Computed values

gas-phase negative ion formation via e⁻ + RhCl3 → RhCl2⁻ + Cl by r²SCAN-D4//ωB97X-D3(BJ) (remark: not checked against measurements; a ground state's spin is unsure) -> thermochemical threshold E$_{th}$(0 K) -0.87 eV
gas-phase DEA reaction HOCO + e⁻ → C(OH) + O⁻, parent molecule: hydroxyformyl radical by r²SCAN-D4//ωB97X-D3(BJ) (remark: not checked against measurements) -> thermochemical threshold E$_{th}$(0 K) 5.29 eV
gas-phase dissociative electron attachment e⁻ + Ta(NtBu)Cl → TaCl + NtBu⁻ by ωB97M-V//ωB97X-D3(BJ) (remark: not checked against measurements; includes a large, rough spin-orbit shift; spin-contaminated; a ground state's spin is unsure) -> thermochemical threshold E$_{th}$(0 K) 5.48 eV
gas-phase electron–WOF$_{4}$(AsH$_{3}$) collision process yielding the WOF$_{3}$(AsH$_{3}$)⁺ fragment ion, a neutral F atom and 2 free electrons by PBE0-D3(BJ)//ωB97X-D3(BJ) (remark: not checked against measurements) -> thermochemical threshold E$_{th}$(0 K) 12.49 eV
reaction SFCl(g) + e⁻ → SCl⁺(g) + F⁻(g) + e⁻ by CCSD(T)//ωB97X-D3(BJ) (remark: not checked against measurements) -> thermochemical threshold E$_{th}$(0 K) 9.73 eV
reaction SiF$_{3}$O(g) + e⁻ → SiF$_{3}$⁺(g) + O⁻(g) + e⁻ by PBE0-D3(BJ)//ωB97X-D3(BJ) (remark: not checked against measurements) -> thermochemical threshold E$_{th}$(0 K) 12.67 eV
the gas-phase dissociative ionization e⁻ + Ta(iPr)Cl4 → Ta(iPr)Cl3⁺ (rearranged) + Cl + 2 e⁻ by ωB97M-V//ωB97X-D3(BJ) (remark: not checked against measurements) -> thermochemical threshold E$_{th}$(0 K) 10.40 eV
gas-phase dissociative electron attachment e⁻ + 4-FC6H4NH2 → C6H5FN⁻ (SMILES [NH]c1ccc(F)cc1) + H, parent molecule: 4-fluoroaniline by CCSD(T)//ωB97X-D3(BJ) (remark: not checked against measurements) -> thermochemical threshold E$_{th}$(0 K) 2.20 eV